Calculated properties

We ran rev-vdW-DF2 on the dissociative step AlCl → Al + Cl with all species adsorbed on Al/Sc-terminated Al₃Sc(111) (remark: this method missed its lab check) and found that its forward activation barrier from the adsorbed reactant is 0.23 eV and its transition-state energy relative to the gas-phase reactant is -1.78 eV.